| compound | system | method | remark | switching barrier [meV per formula unit] | energy of the reversed state relative to the start, with the dopants left in place [meV per formula unit] |
|---|---|---|---|---|---|
| wurtzite-type GaN with boron substituted on 16.7% of the cation sites | (0001) film, -3% biaxial strain, Ga40B8N48 SQS cell, homogeneous polarization switching via the h-BN-like structure | GGA-PBEsol | not checked against measurements | 452.5 | 4.9 |